Computed values

DD-PBE0 on HSE06 geometries predicts that interstitial Hf in diamond cubic Si (Fd-3m) (charge 0, spin 1, about C3v symmetry, nucleus: Si with 4 Si at 2.33 to 2.48 Å and 1 Hf at 2.82 Å, 2.82 Å from the atom with the most spin, mean of 3 alike) (remark: the ground state is unsure; sensitive to the k-mesh; the isotropic part lacks core polarization) has an isotropic ²⁹Si hyperfine coupling a of 2.17 MHz and an axial ²⁹Si hyperfine coupling b (A∥ = a + 2b) of -1.91 MHz.